DFT results

With MACE-MPA-0 (machine-learned potential), we obtain for Pt₄GeSi₃ (space group Pm, monoclinic) (ε_[010] = -1.5%, uniaxial) a volume of 16 Å³/atom.
Calculations on CdHg₄S₅ (space group I4̄m2, tetragonal) (ε_[110] = +4.5%, uniaxial) with DFT (PBE) yield a volume of 27 Å³/atom.